Compound & System & Theory & Lowest optical phonon frequency at Γ (imaginary shown as negative) [cm⁻¹] \\
\hline
tetrataenite (NiFe) & under 5 GPa pressure & PBEsol & 221.3 \\
cadmium chloride (CdCl₂) & atomically thin sheet, uniaxially strained in-plane by +1%, normal to a shortest lattice vector & PBE & 113.4 \\